Simulation summary

r2SCAN+rVV10 gives the reaction N-H* + N-Ti(NMe2)3* → (N)2Ti(NMe2)2* + HNMe2 (later ligand exchange; following N-H* + Ti(NMe2)4 → N-Ti(NMe2)3* + HNMe2; the grafted Ti is bonded to one NH of the surface) on β-Si₃N₄(0001) slab with 6.0 NH₂ and 6.0 NH surface sites per nm² (A_cell = 1.50 nm²) (remark: charges from the smooth valence density) a Bader charge of the reacting H atom at the transition state of 0.49 e and a Bader charge of the reacting Ti atom at the transition state of 2.08 e.